Simulation summary

| crystal | space group | case | theory | result |
|---|---|---|---|---|
| Ti2CSe | #194 | spin-orbit: if heavy | r2SCAN | ρ(300 K) for 8 nm × 8 nm wire (r2SCAN, SOC-corrected where applicable) 48.6 micro-ohm cm |
| Ni3InGe2 | #191 | spin-orbit: if heavy | r2SCAN | ρ(300 K) for 8 nm × 8 nm wire (r2SCAN, SOC-corrected where applicable) 11.8 micro-ohm cm |
| Ni2AlSi3 | #115 | spin-orbit: if heavy | r2SCAN | ρ(300 K) for 8 nm × 8 nm wire (r2SCAN, SOC-corrected where applicable) 18.9 micro-ohm cm |
| Li6Al2Si | #164 | spin-orbit: if heavy | r2SCAN | ρ(300 K) for 8 nm × 8 nm wire (r2SCAN, SOC-corrected where applicable) 32.8 micro-ohm cm |
| Sc2CuN | P4/mmm | spin-orbit: if heavy | r2SCAN | ρ(300 K) for 8 nm × 8 nm wire (r2SCAN, SOC-corrected where applicable) 27.4 micro-ohm cm |
| Zr4InC3 | P63/mmc | spin-orbit: if heavy | r2SCAN | ρ(300 K) for 8 nm × 8 nm wire (r2SCAN, SOC-corrected where applicable) 34.2 micro-ohm cm |
| La3AlO | #221 | spin-orbit: if heavy | r2SCAN | ρ(300 K) for 8 nm × 8 nm wire (r2SCAN, SOC-corrected where applicable) 35.8 micro-ohm cm |
| SrCoSi3 | I4mm | spin-orbit: if heavy | r2SCAN | ρ(300 K) for 8 nm × 8 nm wire (r2SCAN, SOC-corrected where applicable) 37.4 micro-ohm cm |
| Zr3AlN | #63 | - | r2SCAN | ρ(300 K) for 8 nm × 8 nm wire (r2SCAN, SOC-corrected where applicable) 21.6 micro-ohm cm; Drude scattering time τ at 300 K 11.1 fs; phonon-limited resistivity at 77 K from the Ziman formula (r2SCAN, including any spin-orbit correction) 3.80 micro-ohm cm; Drude plasma frequency calculated with r2SCAN 3.73 eV; r2SCAN phonon-limited temperature coefficient of resistivity α at 300 K with any correction for spin-orbit coupling 0.389 % per K; r2SCAN electrical resistivity anisotropy ratio (max/min, including any SOC correction) 7.54 |
| Mg3GaN | #221 | spin-orbit: if heavy | r2SCAN | ρ(300 K) for 8 nm × 8 nm wire (r2SCAN, SOC-corrected where applicable) 29.2 micro-ohm cm |
| Zr2MoN2 | #129 | spin-orbit: if heavy | r2SCAN | ρ(300 K) for 8 nm × 8 nm wire (r2SCAN, SOC-corrected where applicable) 24.6 micro-ohm cm |
| LiPd2Be15 | P3m1 | - | r2SCAN | ρ(300 K) for 8 nm × 8 nm wire (r2SCAN, SOC-corrected where applicable) 34.4 micro-ohm cm; Drude relaxation time at 300 K (r2SCAN, with any spin-orbit correction) 22.3 fs; phonon-limited resistivity at 77 K from the Ziman formula (r2SCAN, including any spin-orbit correction) 0.95 micro-ohm cm; Drude plasma energy at the r2SCAN level, with any correction for the spin-orbit interaction 3.16 eV; temperature coefficient of resistivity (TCR) due to electron-phonon scattering at 300 K 0.512 % per K; r2SCAN electrical resistivity anisotropy ratio (max/min, including any SOC correction) 5.43 |
| CoNi3Si8 | #221 | spin-orbit: if heavy | r2SCAN | ρ(300 K) for 8 nm × 8 nm wire (r2SCAN, SOC-corrected where applicable) 27.9 micro-ohm cm |
| PdCuBe4 | #216 | spin-orbit: if heavy | r2SCAN | ρ(300 K) for 8 nm × 8 nm wire (r2SCAN, SOC-corrected where applicable) 19.3 micro-ohm cm |
| Fe4Co4BeAl3Si4 | #215 | spin-orbit: if heavy | r2SCAN | ρ(300 K) for 8 nm × 8 nm wire (r2SCAN, SOC-corrected where applicable) 31.2 micro-ohm cm |
| Sc5As4Se | #71 | - | r2SCAN | ρ(300 K) for 8 nm × 8 nm wire (r2SCAN, SOC-corrected where applicable) 33.6 micro-ohm cm; Drude relaxation time at 300 K (r2SCAN, with any spin-orbit correction) 24.6 fs; phonon-limited resistivity at 77 K from the Ziman formula (r2SCAN, including any spin-orbit correction) 1.76 micro-ohm cm; Drude plasma energy at the r2SCAN level, with any correction for the spin-orbit interaction 3.35 eV; r2SCAN phonon-limited temperature coefficient of resistivity α at 300 K with any correction for spin-orbit coupling 0.389 % per K; r2SCAN electrical resistivity anisotropy ratio (max/min, including any SOC correction) 1.33 |
| ScMgB4 | Pmma | spin-orbit: if heavy | r2SCAN | ρ(300 K) for 8 nm × 8 nm wire (r2SCAN, SOC-corrected where applicable) 18.7 micro-ohm cm |
| Rh4Be3Al | #229 | spin-orbit: if heavy | r2SCAN | ρ(300 K) for 8 nm × 8 nm wire (r2SCAN, SOC-corrected where applicable) 12.9 micro-ohm cm |
| Co3Ge2Si | #174 | spin-orbit: if heavy | r2SCAN | ρ(300 K) for 8 nm × 8 nm wire (r2SCAN, SOC-corrected where applicable) 4.2 micro-ohm cm |
| rock-salt ScSe | Fm-3m | - | r2SCAN | ρ(300 K) for 8 nm × 8 nm wire (r2SCAN, SOC-corrected where applicable) 62.6 micro-ohm cm; Drude relaxation time at 300 K (r2SCAN, with any spin-orbit correction) 2.4 fs; resistivity due to phonon scattering at 77 K, calculated with Ziman's formula 11.58 micro-ohm cm; Drude plasma energy at the r2SCAN level, with any correction for the spin-orbit interaction 6.01 eV; r2SCAN phonon-limited temperature coefficient of resistivity α at 300 K with any correction for spin-orbit coupling 0.345 % per K; r2SCAN electrical resistivity anisotropy ratio (max/min, including any SOC correction) 1.00 |
| Zr3Zn3N | #227 | - | r2SCAN | ρ(300 K) for 8 nm × 8 nm wire (r2SCAN, SOC-corrected where applicable) 171.5 micro-ohm cm; Drude scattering time τ at 300 K 10.1 fs; phonon-limited resistivity at 77 K from the Ziman formula (r2SCAN, including any spin-orbit correction) 17.62 micro-ohm cm; Drude plasma frequency calculated with r2SCAN 1.95 eV; r2SCAN phonon-limited temperature coefficient of resistivity α at 300 K with any correction for spin-orbit coupling 0.379 % per K; r2SCAN electrical resistivity anisotropy ratio (max/min, including any SOC correction) 1.00 |
| Mg2Cu3Zn | #212 | - | r2SCAN | ρ(300 K) for 8 nm × 8 nm wire (r2SCAN, SOC-corrected where applicable) 18.2 micro-ohm cm; Drude relaxation time at 300 K (r2SCAN, with any spin-orbit correction) 15.8 fs; phonon-limited resistivity at 77 K from the Ziman formula (r2SCAN, including any spin-orbit correction) 0.89 micro-ohm cm; Drude plasma energy at the r2SCAN level, with any correction for the spin-orbit interaction 7.09 eV; r2SCAN phonon-limited temperature coefficient of resistivity α at 300 K with any correction for spin-orbit coupling 0.367 % per K; r2SCAN electrical resistivity anisotropy ratio (max/min, including any SOC correction) 1.00 |
| Sc3GaN | Pm-3m | spin-orbit: if heavy | r2SCAN | ρ(300 K) for 8 nm × 8 nm wire (r2SCAN, SOC-corrected where applicable) 49.4 micro-ohm cm |
| V2MoN3 | #187 | spin-orbit: if heavy | r2SCAN | ρ(300 K) for 8 nm × 8 nm wire (r2SCAN, SOC-corrected where applicable) 23.5 micro-ohm cm |